Simulation summary

## hydroxylated (101) face of α-cristobalite SiO2 with 4.9 OH nm⁻² present as single silanols, band of the bend of OH bonded to Al (mixed with the symmetric Al-O stretch of OH bonded to Al; skeletal bend at Al bonded to four O; the higher in wavenumber of 2 such; one mode per cell) at the reacting site before the step Al-O-H* + HfCl4 → Al-O-HfCl3* + HCl (earlier: AlMe3 monomer binds at O-H and loses Me as CH4, then H2O replaces the grafted group's Me with OH, releasing CH4 (twice)), computational cell 1.6 nm² in area
r2SCAN+rVV10 results
remark: such values missed their lab check in r2SCAN+rVV10; less sure, as it couples to atoms that were held
harmonic wavenumber: 797 cm-1
harmonic wavenumber with D in place of H: 769 cm-1

## CH* on Si-terminated tetragonal WSi2(112) with F* preadsorbed at 4.8 nm⁻², slab area 1.24 × 10⁻¹⁴ cm² per cell
r2SCAN+rVV10//rev-vdW-DF2 results
remark: the same calculation in rev-vdW-DF2 missed its lab check on clean surfaces; the surface itself rearranges
change in adsorption energy from the clean surface (positive if weaker): 0.11 eV

## zincblende BAs, Si_As-H_i associate, charge 0, atom: B with 1 Si at 2.00 Å and 3 As at 2.06 to 2.08 Å, 2.0 Å from the defect
r2SCAN ΔSCF results
remark: such values missed their lab check, which had only other elements; one k-point can split like atoms by about 0.3 eV
core-level B 1s binding-energy shift (relative to the perfect crystal): -0.55 eV
initial-state part of the B 1s shift (relative to the perfect crystal): -0.61 eV
final-state (screening) part of the B 1s shift (relative to the perfect crystal): 0.06 eV

## the reaction MoCp2Cl2* → Mo(cyclo[CCHCHCHCH])CpCl2* + H* on Mo(110) precovered with 3.4 C2H5 per nm², 1.75 nm² cell
optB88-vdW//rev-vdW-DF2 results
remark: the same calculation in rev-vdW-DF2 missed its lab check on clean surfaces' barriers; further bonds break past the saddle
energy of the transition state less that on the clean surface, both relative to the gas: -0.07 eV

## the gas-phase ligand exchange Ti(CH3)Cl3 + SiH(CH3)3 → TiH(CH3)Cl2 + SiCl(CH3)3
PBE0-D3(BJ)//ωB97X-D3(BJ) results
remark: not checked against measurements
reaction enthalpy at 298 K: 78.3 kJ/mol

## Be-doped polar orthorhombic HfO2 (Pca2₁) with Be on 3.12% of cation sites and charge-compensating vacancies on 1.56% of O sites, epitaxially strained to the (111) plane of the polar phase at -2% biaxial strain, in its own lowest-energy orientation, single Hf31BeO63 SQS
r2SCAN+rVV10 results
mean Bader charge of Be: 1.76 e
mean Bader charge of Hf: 2.72 e
mean Bader charge of O: -1.37 e

## single Co atom adsorbed on a pseudomorphic Ni bilayer on Ru(0001)
GGA-PBEsol results
remark: it's partly embedded in the top layer; the added element's arrangement is assumed
distance to the nearest Ni atom (at its lowest site): 2.19 Å
height above the clean surface's outermost atom (at its lowest site): 0.63 Å
Bader charge (at its lowest site): 0.11 e
magnitude of its Hirshfeld spin moment (at its lowest site): 1.94 μB

## gallium zinc oxide (amorphous, 1 Ga per 1 Zn), Zn atom (bonded to 4 O; 3.80 Å from the defect) at interstitial H (charge -1; as H on metal; nearest metals Zn at 1.6 Å, Zn at 1.8 Å, Ga at 3.1 Å, Ga at 3.2 Å and Zn at 3.3 Å)
r²SCAN results
remark: such values missed their lab check; a learned potential made the glass; usually not the lowest form at this charge
quadrupole coupling C_Q of ⁶⁷Zn: 22.0 MHz
field-gradient asymmetry η: 0.27

## a single O adatom on Rh(110)
r2SCAN+rVV10 results
remark: this method missed its lab check on barriers; the slab's magnetism may be an artefact
hopping diffusion barrier in the easiest direction: 0.554 eV
hopping diffusion barrier in the second easiest direction: 0.653 eV

## HfZrO4 in P-1, Cd_Hf, ordered phase of the alloy
r2SCAN with HSE06 band edges + a polaron self-interaction correction results
remark: a charge may not be stable
zero phonon line (electron capture at charge -1): 4.15 eV
relaxation energy (electron capture at charge -1): 1.08 eV
mean phonon energy (electron capture at charge -1): 52 meV
lower bound on the Huang Rhys factor (electron capture at charge -1): 20.9
classical barrier to nonradiative capture (electron capture at charge -1): 2.19 eV
emission width at 300 K (electron capture at charge -1): 0.64 eV

## hexagonal MoS2 in P63/mmc, 2H structure, tensile strain applied along [0001], other strain components free to relax
optB88-vdW results
true tensile stress (at 1% tensile strain): 0.44 GPa
true tensile stress (at 2.5% tensile strain): 0.93 GPa
true tensile stress (at 5% tensile strain): 1.46 GPa
true tensile stress (at 7.5% tensile strain): 1.77 GPa
true tensile stress (at 10% tensile strain): 1.88 GPa
true tensile stress (at 12.5% tensile strain): 1.90 GPa

## baddeleyite (ZrO2), In_Zr, defect charge -1, conc. 1E20 cm-3, temp. 300 K, relaxation-time approx., w/o free-carrier scattering
HSE06 (partly with r2SCAN force constants) + T-matrix and Boltzmann transport results
remark: the same calculation in r2SCAN missed its lab check on dopants that give free carriers; the defect's scattering is probably a little low; the host's anharmonic force constants fit less well than usual
phonon mean free path (below which 50% of the heat is carried): 26 nm

## orthorhombic TiSi2 in Cmcm, freestanding 0.78-nm-diameter nanowire oriented along the [100] direction, wire stoichiometry Ti4Si8, 12 atoms in the 1D unit cell
PBEsol on rescaled r2SCAN geometries results
remark: this method missed its lab check on elements' work functions
work function: 4.11 eV

## PF2 adsorbate on the Al/Ru-terminated RuAl(110) facet
r2SCAN+rVV10//rev-vdW-DF2 results
remark: the same calculation in rev-vdW-DF2 missed its lab check; the slab's lower magnetic state isn't used
formation energy (against HF(g), PH3(g) and H2(g)): -3.37 eV

## wurtzite GaN, As_N-V_N associate, spin-polarized, total moment 0 μB at charge state +3 and 1 μB at charge state +2, not the lowest-energy structure but a metastable one at charge state +2
r²SCAN results
remark: one charge is never the lowest (negative U); one charge would lose its carrier to a band; such values missed their lab check
relaxation energy (charge +3, from the geometry of charge +2): 0.69 eV
Huang Rhys factor (charge +3, from the geometry of charge +2): 34
effective phonon energy (charge +3, along the +3/+2 configuration coordinate): 17 meV
relaxation energy (charge +2, from the geometry of charge +3): 0.86 eV
Huang Rhys factor (charge +2, from the geometry of charge +3): 40
effective phonon energy (charge +2, along the +3/+2 configuration coordinate): 19 meV

## wurtzite AlN in P63mc, B_Al-Zr_Al associate, q = -1, point group Cs
PBEsol at r2SCAN's lattice results
bond length B-N (the shortest at the defect): 1.456 Å